DFT results

At the DFT (PBEsol) level, the point defect P$_{Bi}$ in Pd$_{3}$AuBi$_{2}$Sb$_{6}$ [#148] (sublattice concentration 1/8) shows a substitutional energy of -0.02 eV.